crystal & space group & theory & remark & ΔE_mix vs. C2/m Ba2Bi2O2S3 and C2/m Ba2Bi2O2Te3 [meV/atom] \\
\hline
Ba2Bi2O2S2Te & C2/m, No. 12 & DFT (LDA) & doubtful: it includes the strain energy of another functional's geometry & 38.12 \\